Task: estimate the r²SCAN result for BiSc3N2 in P63/mmc.
Answer: mean Bader charge on bismuth atoms -0.98 e, mean Bader charge on scandium atoms 1.66 e and mean Bader charge on nitrogen atoms -2.00 e

Task: estimate the r²SCAN result for KGeON in Pca21.
Answer: mean Bader charge on potassium atoms 0.83 e, mean Bader charge on germanium atoms 2.21 e, mean Bader charge on oxygen atoms -1.37 e and mean Bader charge on nitrogen atoms -1.68 e

Task: estimate the r²SCAN result for trimanganese silicide in I4/mmm.
Answer: mean Bader charge on manganese atoms 0.20 e and mean Bader charge on silicon atoms -0.61 e

Task: estimate the r2SCAN+rVV10 result for In2Pa2Se5 in Cmce.
Answer: mean Bader charge on indium atoms 0.66 e, mean Bader charge on protactinium atoms 1.98 e and mean Bader charge on selenium atoms -1.06 e

Task: estimate the r²SCAN result for palladium monotelluride in Imm2.
Answer: mean Bader charge on palladium atoms -0.15 e and mean Bader charge on tellurium atoms 0.15 e

Task: estimate the r²SCAN result for EuPb in P4/mmm.
Answer: mean Bader charge on europium atoms 1.17 e and mean Bader charge on lead atoms -1.17 e

Task: estimate the r2SCAN+U result for Mg2NiO3 in P-3m1.
Answer: mean Bader charge on magnesium atoms 1.75 e, mean Bader charge on nickel atoms 1.28 e and mean Bader charge on oxygen atoms -1.59 e

Q: What does r²SCAN give for RbAgAc2F8 in Pmmm?
A: The mean Bader charge on rubidium atoms is 0.90 e, the mean Bader charge on silver atoms is 0.81 e, the mean Bader charge on actinium atoms is 2.48 e and the mean Bader charge on fluorine atoms is -0.83 e.

Task: estimate the r2SCAN+rVV10 result for selenium disulfide in P1.
Answer: mean Bader charge on selenium atoms 0.18 e and mean Bader charge on sulfur atoms -0.09 e

Q: What does r2SCAN+rVV10 give for Na2BeBr4 in Pnma?
A: The mean Bader charge on sodium atoms is 0.88 e, the mean Bader charge on beryllium atoms is 1.69 e and the mean Bader charge on bromine atoms is -0.86 e.

Task: estimate the r2SCAN+rVV10 result for C17H14O3 in Cmc21.
Answer: mean Bader charge on carbon atoms 0.16 e, mean Bader charge on hydrogen atoms 0.07 e and mean Bader charge on oxygen atoms -1.20 e

Q: What does r²SCAN give for RhInSn3 in C2/m?
A: The mean Bader charge on rhodium atoms is -1.02 e, the mean Bader charge on indium atoms is 0.36 e and the mean Bader charge on tin atoms is 0.22 e.

Task: estimate the r²SCAN result for HfGa3 in I4/mmm.
Answer: mean Bader charge on hafnium atoms 1.29 e and mean Bader charge on gallium atoms -0.43 e

Task: estimate the r2SCAN+U+rVV10 result for C6H10CoO6 in C2/c.
Answer: mean Bader charge on cobalt atoms 1.49 e, mean Bader charge on hydrogen atoms 0.18 e, mean Bader charge on carbon atoms 0.70 e and mean Bader charge on oxygen atoms -1.25 e

Q: What does r²SCAN give for Sc3Cu9Ga2 in Immm?
A: The mean Bader charge on scandium atoms is 1.63 e, the mean Bader charge on copper atoms is -0.52 e and the mean Bader charge on gallium atoms is -0.09 e.

Task: estimate the r2SCAN+rVV10 result for Tl2AtBr in R-3m.
Answer: mean Bader charge on thallium atoms 0.60 e, mean Bader charge on astatine atoms -0.52 e and mean Bader charge on bromine atoms -0.67 e

Task: estimate the r²SCAN result for Ta3SiC2 in P63/mmc.
Answer: mean Bader charge on tantalum atoms 1.63 e, mean Bader charge on silicon atoms -0.94 e and mean Bader charge on carbon atoms -1.97 e

Q: What does r²SCAN give for PtCuSb in Cmce?
A: The mean Bader charge on platinum atoms is -0.80 e, the mean Bader charge on copper atoms is 0.21 e and the mean Bader charge on antimony atoms is 0.59 e.

Q: What does r2SCAN+rVV10 give for KIn2Sn2Cl7 in Imm2?
A: The mean Bader charge on potassium atoms is 0.90 e, the mean Bader charge on indium atoms is 0.78 e, the mean Bader charge on tin atoms is 1.28 e and the mean Bader charge on chlorine atoms is -0.72 e.

Q: What does r²SCAN give for Sr3LaPd4 in P4/mmm?
A: The mean Bader charge on strontium atoms is 1.30 e, the mean Bader charge on lanthanum atoms is 1.41 e and the mean Bader charge on palladium atoms is -1.33 e.

Task: estimate the r²SCAN result for MgPd7Sb2 in I4/mmm.
Answer: mean Bader charge on magnesium atoms 1.62 e, mean Bader charge on palladium atoms -0.40 e and mean Bader charge on antimony atoms 0.61 e

Q: What does r²SCAN give for Nb6WPt in I4/mmm?
A: The mean Bader charge on niobium atoms is 0.39 e, the mean Bader charge on tungsten atoms is -0.66 e and the mean Bader charge on platinum atoms is -1.68 e.

Q: What does r²SCAN give for Ca2Ni4AlP3 in P-4m2?
A: The mean Bader charge on calcium atoms is 1.37 e, the mean Bader charge on nickel atoms is -0.44 e, the mean Bader charge on aluminum atoms is 1.76 e and the mean Bader charge on phosphorus atoms is -0.91 e.

Task: estimate the r2SCAN+rVV10 result for Cs3Sr2Br5Cl2 in I4/mmm.
Answer: mean Bader charge on cesium atoms 0.88 e, mean Bader charge on strontium atoms 1.57 e, mean Bader charge on bromine atoms -0.82 e and mean Bader charge on chlorine atoms -0.85 e